DFT results

r2SCAN+rVV10 run on MoSTe3Ti (space group P3m1), tantalum dopant on a titanium site, on 1 of 4 sublattice sites finished: net magnetic moment of the simulation cell (spin only) = 0.974 μ_B, highest spin moment of any atom = 0.194 μ_B
GFN1-xTB (tight binding) run on C5NbSi4 (space group P3m1) finished: density of states within about 0.4 eV of the Fermi energy = 0.363 states/eV per atom
PBEsol run on MnTaTi, thin (110)-oriented layer, ~11 Å thick, outermost Mn replaced by V finished: ⟨d_NN⟩ = 2.563 Å, thickness t measured between outermost atomic centres = 8.572 Å, d_NN between a substituted site and the rest of the film = 2.568 Å
r2SCAN0 run on AgCu3S2Se4Si2 (space group P1) (remark: doubtful: it includes the strain energy of another functional's geometry) finished: energy of mixing ΔE_mix (reference states: Cu2SiSSe2 and Ag2SiSSe2, both in space group Cmc21) = 8.165 meV/atom